formula	symmetry	system	theory	remark	binding energy of the complex (positive if association is favoured) [eV]
Cu (copper)	No. 225	substitutional-interstitial Si-H pair (Si on the Cu site), 3.99 Å pair in a 108-site cell, 1 host atom common to both first shells, H–Cu coordination number 6	r2SCAN meta-GGA	not checked against measurements	-0.005